| Formula | Space group | Case | Method | Remark | Result |
|---|---|---|---|---|---|
| cubic molybdenum (Mo) | Im-3m, cubic | step running along the [1-10] direction on the (110) facet, unreconstructed monatomic step, vicinal (5 5 -2) surface, terrace width 7.8 Å, averaged over Mo atoms with coordination number 10 (cutoff 3.25 Å) | PBEsol | - | outward displacement from the bulk site (normal to the vicinal surface) -0.10 Å; mean change in its bond lengths from the bulk -1.5 %; centre of its occupied d states (relative to the Fermi level) -2.34 eV |
| the gas-phase dissociation MoCl2(CO)⁺ → MoCl2⁺ + CO | - | - | ωB97M-V//ωB97X-D3(BJ) | not checked against measurements | dissociation energy at 0 K 1.50 eV |
| polar orthorhombic (Pca21) ZrO2 with Er on 6.25% of the cation sites and compensating vacancies on 1.56% of the O sites | - | one Zr30Er2O63 quasi-random supercell as a single-domain (111) film, equibiaxial strain of -2%, Voigt axes set with 1 on the long axis and 3 on the polarization vector counted from the fluorite structure | r²SCAN | not checked against measurements | piezoelectric constant e33 -1.70 C/m²; piezoelectric constant e31 -0.92 C/m²; piezoelectric constant e32 -1.89 C/m²; piezoelectric constant e15 -0.10 C/m²; piezoelectric constant e24 0.80 C/m² |
| ZrCl4 adsorbed on hydroxylated rutile SnO2(110), with 4.7 terminal OH and 4.7 bridging OH per nm² | - | coverage 0.78 per nm², intact | ωB97M-V//r2SCAN+rVV10 | not checked against measurements; depends on the slab's thickness | adsorption energy (negative if bound) -2.10 eV |
| RuOF2/Ru(0001) | - | - | rev-vdW-DF2 | this method missed its lab check on binding energies; some starts fell apart, so it may be short-lived | harmonic free energy of adsorption at 10 Pa (200 °C) -2.84 eV; harmonic free energy of adsorption at 10 Pa (300 °C) -2.56 eV; harmonic free energy of adsorption at 10 Pa (400 °C) -2.28 eV |
| amorphous ternary oxide containing indium and zinc in a mole ratio of 1 to 3 | - | Zn atom (bonded to 4 O; 3.63 Å from the defect) at interstitial H (charge -1; as a hydroxyl; nearest metals Zn at 2.3 Å, Zn at 2.4 Å, Zn at 2.5 Å, Zn at 2.7 Å and Zn at 2.9 Å) | r²SCAN | not checked against measurements; a learned potential made the glass; it may ionize in a larger cell; metals trap two of the electrons, and in HSE06 such forms are almost never as stable as charge +1; includes a lasting rearrangement of the glass; without the cell's charged background, about 0.2 eV higher per unit of positive charge; with the core hole its sign may differ | initial-state Zn 1s binding-energy shift (relative to its element's mean in the defect-free film) -0.06 eV; initial-state Zn 1s binding-energy shift (relative to the same atom without the defect) 0.02 eV |
| melt-quenched amorphous InGaZnO4 (quench rate 3 K/ps) | - | Ga atom (bonded to 4 O at 1.80 to 1.89 Å), defect-free, melt-quenched sample 8 | r2SCAN with semicore states | such values missed their lab check; a learned potential made the glass; the sign means little, as η is near 1 | quadrupole coupling C_Q of ⁷¹Ga 15.5 MHz |
| amorphous In-Ga-Zn oxide (In:Ga:Zn = 1:1:4) | - | Zn atom (bonded to 4 O; 3.05 Å from the defect) at an O vacancy holding two H (charge 0; as two H on metals; the missing O was bonded to 4 Zn; nearest metals Zn at 1.9 Å, Zn at 2.0 Å, Zn at 2.1 Å, Zn at 2.1 Å and Zn at 3.7 Å) | r²SCAN | not checked against measurements; a learned potential made the glass; includes a lasting rearrangement of the glass; with the core hole its sign may differ | initial-state Zn 1s binding-energy shift (relative to its element's mean in the defect-free film) 0.11 eV; initial-state Zn 1s binding-energy shift (relative to the same atom without the defect) -0.07 eV |
| a shorted capacitor of tetragonal (P4mm) PbTiO3 (001) between Pt(001) electrodes | - | 13 cation planes thick, ending in TiO2, fcc Pt strained to fit the film, abrupt single-domain model | r2SCAN+rVV10 | not checked against measurements | lower principal strain of the electrode to fit the film (positive if tensile) -1.4 %; higher principal strain of the electrode to fit the film (positive if tensile) -1.4 % |
| the reaction Rh(MeCp)* + O* → Rh(cyclo[C(CH2)CHCHCHCH])* + OH* on Rh(211) | - | - | rev-vdW-DF2 | - | C-H distance in the transition state (breaking bond) 1.40 Å; H-O distance in the transition state (forming bond) 1.31 Å; magnitude of the transition state's imaginary frequency (rigid slab) 1492 cm-1; net Bader charge on the adsorbate in the transition state -0.68 e; zero-point correction to the forward barrier -0.16 eV |
| zircon-type hafnium(IV) silicate | - | B(O) defect | r2SCAN with HSE06 band edges | a charge may not be stable; the host's gap may be too narrow | transition level above valence band (+1/0) 4.53 eV; transition level below conduction band (+1/0) 2.71 eV; transition level above valence band (0/-1) 4.55 eV; transition level below conduction band (0/-1) 2.69 eV |
| a-SiO2 (4.1 OH/nm²) | - | F atom (bonded to Hf; one of 4 alike) of intact adsorbed HfF4, adsorbate coverage of 0.69 per nm² | PBEsol ΔSCF on r2SCAN+rVV10 geometries | not checked against measurements; one small patch, and a learned potential made the glass; the surface is metastable, as it has a lower form | core-level F 1s binding-energy shift (relative to F bonded to Hf in gaseous HfF4) -2.06 eV |